Computed values

B2 TiCo by MACE-MPA-0 (machine-learned potential) => volume 13.3 Å³ per atom